DFT results

Calculations on the reaction CH3OH* → CH3* + OH* on Ir(111) precovered with 9.7 O per nm² (1.03 nm² cell) with r2SCAN+rVV10//rev-vdW-DF2 (remark: the same calculation in rev-vdW-DF2 missed its lab check on clean surfaces' barriers; the layer rearranges into a higher form than its reference, and a lower one may exist; the barrier may be too high, as the path starts above the reactants' lowest state; the search may have missed a lower arrangement of the layer) yield an Ea from the adsorbed reactant of 2.49 eV and an Ea,rev (from separately adsorbed products) of 1.84 eV.
With optB88-vdW//rev-vdW-DF2, we obtain for the reaction OH* → H* + O* on Rh(100) (remark: the same calculation in rev-vdW-DF2 missed its lab check) an Ea from the adsorbed reactant of 0.92 eV.